DFT results

Task: estimate the PBEsol on rescaled r2SCAN geometries result for a pair of substitutional Cu and In atoms on the Ag sublattice of Ag in Fm-3m, #225 (108-site supercell, 5.02 Å apart, on lattice sites 5.03 Å apart, sharing 2 host neighbours) (remark: the same calculation in r2SCAN missed its lab check on indium's pairs in Cu and Ag).
Answer: pair binding energy (positive when binding is favorable) 0.003 eV